1. PdZnP4 (space group Pc): revPBE calculated widest DOS gap near the Fermi level EF 0.528 eV, calculated energy of the lowest unoccupied state relative to the highest occupied state 0.528 eV
2. GeSe2 (space group I-42d), chlorine atom occupying a selenium lattice site (Cl_Se), 1/16 substitution: GGA-PBE ΔE_sub 0.19 eV